CaAu6Zn2 (P6/mmm) by DFT (r2SCAN) -> CIELAB lightness L* 84, color coordinate a* 2, CIELAB b* 2, C*ab 3